First-principles data

When trigonal SrRuTeO6 (P312) (at 5 GPa) is calculated with vdW-DF2, the lowest optical phonon at the zone centre (negative if imaginary) is 127.5 cm⁻¹.